Simulation summary

| formula | space group | functional | remark | formation energy from the elements [eV/atom] |
|---|---|---|---|---|
| Ca3Cd4In2 intermetallic | C2/m | vdW-DF | doubtful: it includes the strain energy of another functional's geometry | -0.40 |